Computed values

At the r2SCAN level, a Nb atom occupying a Sn lattice site (Nb_Sn) in cassiterite (tin(IV) oxide) (charge state +1) shows an on-site force constant of Nb along the softest direction of 18.2 eV/Å², an intermediate principal value of the onsite force-constant tensor Φ_ii of the niobium atom of 24.1 eV/Å² and an on-site spring constant k_max of niobium in the direction of greatest stiffness of 32.0 eV/Å².